According to DFT-HSE06, MgZn7O8 (P3m1) (remark: doubtful: it includes the strain energy of another functional's geometry) has a ΔEf of -1.71 eV atom⁻¹. According to DFT-r2SCAN, GaAl5P5As (P3m1) has a ΔEf of -0.69 eV atom⁻¹. At the mBEEF level, CuAlSSe (Pc) (P1 chemical order, 50% hetero-pairs) (remark: doubtful: it includes the strain energy of another functional's geometry) shows a ΔEf of -0.82 eV atom⁻¹. At the DFT-PBEsol level, CoPt12Rh3 (P4/mmm) shows a ΔEf of -0.02 eV atom⁻¹. At the BLYP level, In2VF6 (C2/m) (FM spin arrangement) (remark: doubtful: it includes the strain energy of another functional's geometry) shows a ΔEf of -2.57 eV atom⁻¹. At the rVV10 level, C6H6Se6 (P2_1/c) shows a ΔEf of 0.19 eV atom⁻¹. According to DFT-PBEsol, MnCo2Ni (P4/mmm) (remark: not the ground state; doubtful) has a ΔEf of 0.03 eV atom⁻¹. According to DFT-r2SCAN, Mn2HfZr2S8 (C2/m) has a ΔEf of -1.57 eV atom⁻¹.